Computed values

According to r2SCAN, Rb4Au2O (I4/mmm) has a modulus of rigidity of 6.1 GPa, a Young's modulus of elasticity of 15.9 GPa, a Poisson's coefficient ν of 0.31, a theoretical density of 4.82 g/cc, an inverse volume compressibility of 14.0 GPa and a universal anisotropy index A^U of 2.1.

At the r2SCAN level, CoAl3 (P4_2/mnm) shows a modulus of rigidity of 79.5 GPa, a Young's modulus of elasticity of 196 GPa, a Poisson's coefficient ν of 0.23, a theoretical density of 3.88 g/cc, an inverse volume compressibility of 119 GPa and a universal anisotropy index A^U of 0.52.

At the r2SCAN level, Ca2Ni3AgAs4 (P-4m2) shows a modulus of rigidity of 37.5 GPa, a Young's modulus of elasticity of 99.9 GPa, a Poisson's coefficient ν of 0.33, a theoretical density of 6.37 g/cc, an inverse volume compressibility of 99.4 GPa and a universal anisotropy index A^U of 0.09.

At the r2SCAN level, LaAgGa2Al (I-4m2) shows a modulus of rigidity of 52.7 GPa, a Young's modulus of elasticity of 131 GPa, a Poisson's coefficient ν of 0.24, a theoretical density of 6.71 g/cc, an inverse volume compressibility of 83.3 GPa and a universal anisotropy index A^U of 0.14.